First-principles data

interstitial H near the interface of Al2O3 on cation-terminated In0.5Ga0.5As(001), 0.1 Å into the amorphous Al2O3 from interface 1, the upper cation-terminated (001) face of In0.5Ga0.5As against Al2O3, bonded to 1 O at charge +1, bonded to 1 O at charge -1; r2SCAN meta-GGA (remark: one site in one model; one charge is only metastable; the H stays a proton, with its electrons on the stack's own atoms; its depth differs with its charge; the same calculation in HSE06 missed its lab check); ε(+1/0) − E_VBM, In0.5Ga0.5As 0.99 eV; ε(+1/-1) − E_VBM, In0.5Ga0.5As 0.83 eV